DFT results

Formula & Space group & Case & Method & Remark & Result \\
\hline
Mg3In2P4 & C2/c & at a pressure of 6 GPa & PET-MAD-S 1.6 (machine-learned potential) & - & average volume per atom 20.7 Å³/atom \\
Ti3Nb2C4 & C2/m & -1.2% (010) biaxial strain & PET-OMat-S (machine-learned potential) & - & E(ε) − E(0) 5.068 meV per atom; average in-plane stress (tensile positive) -5.860 GPa \\
La4PtSeS2 & Cmmm & - & HISS+SOC & - & calculated band gap 0.00 eV \\
CaPdBN & P4/nmm & +2% (110) biaxial strain & r2SCAN & doubtful & E(ε) − E(0) 9.345 meV per atom \\
MgTiGa2 & P4/mmm & - & WC & - & ΔH_f -0.35 eV/atom \\
La2Rh3Al & R-3m & - & HSE06 & - & average volume per atom 19.1 Å³/atom \\
Ti4InP3 & P63/mmc & - & PBEsol & - & ΔH_f -0.99 eV/atom \\
La5As4P & I4/mmm & - & HSE06 & doubtful: it includes the strain energy of another functional's geometry & ΔH_f -1.83 eV/atom \\
U4ReOsAl6 & P-3m1 & uniaxial strain ε = +3% along [0001] & r2SCAN & doubtful & E(ε) − E(0) 9.234 meV per atom; tension-positive uniaxial stress 5.221 GPa \\
FeTi2Ga2 & P4/mbm & - & PBEsol & - & average volume per atom 14.6 Å³/atom \\
YSeS & Cm & - & MACE-MPA-0 (machine-learned potential) & - & ΔH_f -1.61 eV/atom \\
La6Bi3PSe2 & C2/m & - & BEEF-vdW & - & ΔH_f -1.43 eV/atom \\
MoMnFeZn & F-43m & - & r2SCAN & doubtful & compression modulus 145 GPa \\
LaCuAg3Si2 & Amm2 & -1.5% (001) biaxial strain & r2SCAN & doubtful & E(ε) − E(0) 3.152 meV per atom \\
Zn2SnSiP4 & I-4 & - & LDA & - & c13 67.21 GPa; c33 131.2 GPa; c44 63.29 GPa; Voigt-Reuss-Hill Poisson ratio ν_VRH 0.268; v_L (polycrystal) 6.083 km/s; transverse acoustic velocity v_T in polycrystalline form 3.423 km/s \\
Ga6As3P2Sb & Cm & uniaxial strain ε = +3% along [001] & r2SCAN & - & largest As–ligand distance in the first coordination shell 2.617 Å; average strain perpendicular to the loading direction -0.609 % \\